First-principles data

transition-state theory on rev-vdW-DF2//r2SCAN+rVV10 run on bare Ru(0001) surface, reaction MoCl5 → MoCl4* + Cl* at a full inhibitor layer of trimethoxy(propyl)silane (bound by Si(nPr)(OMe)3 → SiC6H15O3* + ½ H2; 1.9 per nm²), 1.57 nm² slab cell, gas phase at 10 Pa (remark: not checked against measurements; an unconfirmed saddle; its electronic state is in doubt; the inhibitors move aside, over an unknown barrier; the product can fall back, so it assumes a further step that takes 1 s; with estimated vibrations) finished: log10 of the net rate per site in s⁻¹, ignoring competing reactions (250 °C) = 0.0, log10 of the net rate per site in s⁻¹, ignoring competing reactions (400 °C) = 0.1, log10 of the net rate per site in s⁻¹, ignoring competing reactions (550 °C) = 0.2
transition-state theory on rev-vdW-DF2//r2SCAN+rVV10 run on bare Ta(110) surface, reaction HfCl4 → HfCl2* + Cl* + Cl* (in which further bonds part too), 1.23 nm² slab cell, gas phase at 10 Pa (remark: this method missed its lab check on sticking probabilities; a higher saddle may lie on the way; other bonds change too) finished: log10 of the net rate per site in s⁻¹, ignoring competing reactions (150 °C) = 3.8, log10 of the net rate per site in s⁻¹, ignoring competing reactions (250 °C) = 3.3, log10 of the net rate per site in s⁻¹, ignoring competing reactions (350 °C) = 2.9, log10 of the net rate per site in s⁻¹, ignoring competing reactions (450 °C) = 2.5
transition-state theory on r2SCAN+rVV10 run on a-Si3N4 with 4.3 NH2/nm² and 4.3 NH/nm², reaction N-H* + Ru(EtCp)(NC4H4) → N-Ru(EtCp)* + pyrrole (Ru(EtCp)(NC4H4) = (ethylcyclopentadienyl)(pyrrolyl)ruthenium) at a full inhibitor layer of acetic acid (bound by AcOH + NH2* → C2H3O2* + NH3; 4.3 per nm²), 1.16 nm² slab cell, gas phase at 10 Pa (remark: not checked against measurements; its edge-sharing tetrahedra may be unusually reactive; one patch of a glass that a learned potential made; the slab has a lower form; with estimated vibrations) finished: log10 of the net rate per site in s⁻¹, ignoring competing reactions (150 °C) = -18.5, log10 of the net rate per site in s⁻¹, ignoring competing reactions (250 °C) = -14.8, log10 of the net rate per site in s⁻¹, ignoring competing reactions (350 °C) = -12.7
transition-state theory on ωB97M-V//r2SCAN+rVV10 run on amorphous Al2O3 with 7.2 OH/nm², reaction O-H* + SiH3Me → O-SiH2Me* + H2 (SiH3Me = methylsilane), 1.11 nm² slab cell, gas phase at 10 Pa (remark: r2SCAN+rVV10 missed its lab check on sticking probabilities; a higher saddle may lie on the way; includes a surface proton's move; one patch of a glass that a learned potential made; other bonds change too; the slab has a lower form) finished: log10 of the net rate per site in s⁻¹, ignoring competing reactions (150 °C) = -5.3, log10 of the net rate per site in s⁻¹, ignoring competing reactions (250 °C) = -4.4, log10 of the net rate per site in s⁻¹, ignoring competing reactions (350 °C) = -3.9, log10 of the net rate per site in s⁻¹, ignoring competing reactions (450 °C) = -3.4
transition-state theory on optB88-vdW//r2SCAN+rVV10 run on bare W(110) surface, reaction HfCp(OMe)3 → Hf(C5H5)(OMe)2* + OMe* (HfCp(OMe)3 = (cyclopentadienyl)trimethoxohafnium) at a full inhibitor layer of acetic acid (bound by AcOH → C2H3O2* + ½ H2; 7.4 per nm²), less one molecule per cell,, 1.48 nm² slab cell, gas phase at 10 Pa (remark: not checked against measurements; from a constrained structure, not a true saddle; the final products' energy is unknown; the inhibitors move aside, over an unknown barrier; with estimated vibrations) finished: log10 of the net rate per site in s⁻¹, ignoring competing reactions (150 °C) = -44.7, log10 of the net rate per site in s⁻¹, ignoring competing reactions (250 °C) = -37.4, log10 of the net rate per site in s⁻¹, ignoring competing reactions (350 °C) = -32.4
transition-state theory on optB88-vdW//r2SCAN+rVV10 run on Si(100)-(2×1), with one Cl on each dimer atom, reaction PH3 → PH2* + H* (opening one of the surface's Si-Si bonds), 1.18 nm² cell, gas at 10 Pa (remark: r2SCAN+rVV10 missed its lab check on sticking probabilities; the product can fall back, so it assumes a further step that takes 1 s; with estimated vibrations) finished: log10 of the net rate per site in s⁻¹, ignoring competing reactions (150 °C) = -18.7, log10 of the net rate per site in s⁻¹, ignoring competing reactions (250 °C) = -16.9, log10 of the net rate per site in s⁻¹, ignoring competing reactions (350 °C) = -16.3, log10 of the net rate per site in s⁻¹, ignoring competing reactions (450 °C) = -15.8
transition-state theory on optB88-vdW//r2SCAN+rVV10 run on bare Mo(110) surface, reaction TaCl5 → TaCl2* + Cl* + Cl* + Cl* (in which further bonds part too), 1.12 nm² slab cell, gas phase at 10 Pa (remark: r2SCAN+rVV10 missed its lab check on sticking probabilities; a higher saddle may lie on the way; an upper limit; no saddle was found; other bonds change too) finished: log10 of the net rate per site in s⁻¹, ignoring competing reactions (150 °C) = 4.1, log10 of the net rate per site in s⁻¹, ignoring competing reactions (250 °C) = 4.1, log10 of the net rate per site in s⁻¹, ignoring competing reactions (350 °C) = 4.0, log10 of the net rate per site in s⁻¹, ignoring competing reactions (450 °C) = 4.0
transition-state theory on rev-vdW-DF2//r2SCAN+rVV10 run on amorphous SiO2 with 4.1 OH per nm², reaction MoF6 → MoF5* + F* at a full inhibitor layer of acetic acid (bound by AcOH + OH* → C2H3O2* + H2O; 3.4 per nm²), less one molecule per cell,, 1.45 nm² cell, gas at 10 Pa (remark: not checked against measurements; an unconfirmed saddle; one patch of a glass that a learned potential made; the product can fall back, so it assumes a further step that takes 1 s; the slab has a lower form; with estimated vibrations) finished: log10 of the net rate per site in s⁻¹, ignoring competing reactions (250 °C) = -14.1, log10 of the net rate per site in s⁻¹, ignoring competing reactions (400 °C) = -13.9, log10 of the net rate per site in s⁻¹, ignoring competing reactions (550 °C) = -13.7
transition-state theory on r2SCAN+rVV10 run on amorphous InGaZnO4 with 6.9 OH/nm², reaction [C4H9S]* + HfCl4 → Cl* + [C4H9S]HfCl3 at a full inhibitor layer of butanethiol (bound by BuSH + OH* → C4H9S* + H2O; 5.2 per nm²), 1.16 nm² slab cell, gas phase at 10 Pa (remark: not checked against measurements; from a constrained structure, not a true saddle; in the adsorbed product the ligand only bridges to the surface; one patch of a glass that a learned potential made; the separated products may be too high; the slab has a lower form; with estimated vibrations) finished: log10 of the net rate per site in s⁻¹, ignoring competing reactions (150 °C) = 0.8, log10 of the net rate per site in s⁻¹, ignoring competing reactions (250 °C) = 0.2, log10 of the net rate per site in s⁻¹, ignoring competing reactions (350 °C) = -0.1
transition-state theory on ωB97M-V//r2SCAN+rVV10 run on amorphous HfO2 with 6.7 OH/nm², reaction O-H* + Hf(NMe2)4 → O-Hf(NMe2)3* + HNMe2 (Hf(NMe2)4 = tetrakis(dimethylamido)hafnium) at a full inhibitor layer of 2,2,6,6-tetramethyl-3,5-heptanedione (enol) (bound by Hthd + OH* → C11H19O2* + H2O; 1.7 per nm²), 1.19 nm² slab cell, gas phase at 10 Pa (remark: not checked against measurements; a surface atom is drawn up, over an unknown barrier; an unconfirmed saddle; one patch of a glass that a learned potential made; with estimated vibrations) finished: log10 of the net rate per site in s⁻¹, ignoring competing reactions (150 °C) = -18.5, log10 of the net rate per site in s⁻¹, ignoring competing reactions (250 °C) = -16.0, log10 of the net rate per site in s⁻¹, ignoring competing reactions (350 °C) = -14.3
transition-state theory on rev-vdW-DF2//r2SCAN+rVV10 run on clean (100) surface of TiN, reaction Ru(tmm)(CO)3 → Ru(tmm)(CO)2* + CO* (Ru(tmm)(CO)3 = tricarbonyl(trimethylenemethane)ruthenium) at a full inhibitor layer of butyltrihydroxysilane (bound by Si(nBu)(OH)3 → SiC4H11O3* + ½ H2; 5.6 per nm²), less one molecule per cell,, 1.78 nm² slab cell, gas phase at 10 Pa (remark: not checked against measurements; from a constrained structure, not a true saddle; the final products' energy is unknown; with estimated vibrations) finished: log10 of the net rate per site in s⁻¹, ignoring competing reactions (150 °C) = -83.5, log10 of the net rate per site in s⁻¹, ignoring competing reactions (250 °C) = -68.0, log10 of the net rate per site in s⁻¹, ignoring competing reactions (350 °C) = -57.4
transition-state theory on optB88-vdW//r2SCAN+rVV10 run on bare Cu(111) surface, reaction SiH3(NiPr2) → C6H16NSi* + H* (by C-H scission; SiH3(NiPr2) = (diisopropylamino)silane) at a full inhibitor layer of butanethiol (bound by BuSH → C4H9S* + ½ H2; 6.1 per nm²), less one molecule per cell,, 1.48 nm² slab cell, gas phase at 10 Pa (remark: not checked against measurements; a by-product's leaving isn't counted; assumes that the H is carried off; other bonds change too; with estimated vibrations) finished: log10 of the net rate per site in s⁻¹, ignoring competing reactions (150 °C) = -27.5, log10 of the net rate per site in s⁻¹, ignoring competing reactions (250 °C) = -22.5, log10 of the net rate per site in s⁻¹, ignoring competing reactions (350 °C) = -19.1
transition-state theory on r2SCAN+rVV10 run on bare C54-TiSi2(001), reaction Hf(OiPr)4 → C12H27HfO4* + H* (by C-H scission; Hf(OiPr)4 = tetraisopropoxohafnium), 1.57 nm² cell, gas at 10 Pa (remark: this method missed its lab check on sticking probabilities; assumes that the H is carried off; includes a rearrangement of the surface; the slab has a lower form; with estimated vibrations) finished: log10 of the net rate per site in s⁻¹, ignoring competing reactions (150 °C) = 0.9, log10 of the net rate per site in s⁻¹, ignoring competing reactions (250 °C) = 3.0, log10 of the net rate per site in s⁻¹, ignoring competing reactions (350 °C) = 3.9, log10 of the net rate per site in s⁻¹, ignoring competing reactions (450 °C) = 4.0
transition-state theory on r2SCAN+rVV10 run on a-Si2N2O with NH2, OH and NH surface densities of 1.7, 3.4 and 3.4 nm⁻², reaction Ru(tmm)(CO)3 → Ru(tmm)(CO)2* + CO (Ru(tmm)(CO)3 = tricarbonyl(trimethylenemethane)ruthenium) at a full inhibitor layer of (dimethylamino)trimethylsilane (bound by SiMe3(NMe2) + H* → SiC3H9* + C2H7N; 2.5 per nm²), less one molecule per cell,, 1.18 nm² slab cell, gas phase at 10 Pa (remark: not checked against measurements; its edge-sharing tetrahedra may be unusually reactive; one patch of a glass that a learned potential made; the slab has a lower form; with estimated vibrations) finished: log10 of the net rate per site in s⁻¹, ignoring competing reactions (150 °C) = -15.9, log10 of the net rate per site in s⁻¹, ignoring competing reactions (250 °C) = -12.9, log10 of the net rate per site in s⁻¹, ignoring competing reactions (350 °C) = -10.8
transition-state theory on rev-vdW-DF2//r2SCAN+rVV10 run on Cu2O(100) with bridging OH at an areal density of 5.6/nm², standing in for copper's native oxide, reaction C4H9S* → C4H8 + SH* at a full inhibitor layer of butanethiol (bound by BuSH + OH* → C4H9S* + H2O; 5.6 per nm²), 1.43 nm² surface unit cell (remark: r2SCAN+rVV10 missed its lab check on layers' densities and losses) finished: log10 of the net rate per site in s⁻¹, ignoring competing reactions (150 °C) = -14.6, log10 of the net rate per site in s⁻¹, ignoring competing reactions (250 °C) = -9.3, log10 of the net rate per site in s⁻¹, ignoring competing reactions (350 °C) = -5.7, log10 of the net rate per site in s⁻¹, ignoring competing reactions (450 °C) = -3.1
transition-state theory on r2SCAN+rVV10 run on amorphous Ta2O5 with 4.7 OH/nm², reaction O-[C4H12NSi]* + MoO2Cl2 → O-MoOCl2(O[C4H12NSi])* at a full inhibitor layer of bis(dimethylamino)dimethylsilane (bound by SiMe2(NMe2)2 + H* → SiC4H12N* + C2H7N; 3.1 per nm²), 1.27 nm² slab cell, gas phase at 10 Pa (remark: not checked against measurements; one patch of a glass that a learned potential made; the product can fall back, so it assumes a further step that takes 1 s; the slab has a lower form; with estimated vibrations) finished: log10 of the net rate per site in s⁻¹, ignoring competing reactions (250 °C) = -13.5, log10 of the net rate per site in s⁻¹, ignoring competing reactions (400 °C) = -12.8, log10 of the net rate per site in s⁻¹, ignoring competing reactions (550 °C) = -13.1